Computed values

r2SCAN meta-GGA predicts that Al9HfLi2 in P4/mmm has a worst-axis ρ0λ of 19.7 ×10⁻¹⁶ Ω m².

r2SCAN+rVV10 gives AuTe4Y5 in I4/m a worst-axis ρ0λ of 71.6 ×10⁻¹⁶ Ω m².

r2SCAN meta-GGA predicts that CaGa in I4/mmm has a worst-axis ρ0λ of 25.3 ×10⁻¹⁶ Ω m².

r2SCAN meta-GGA predicts that Mg2Pd3Ga in Cmmm has a worst-axis ρ0λ of 9.97 ×10⁻¹⁶ Ω m².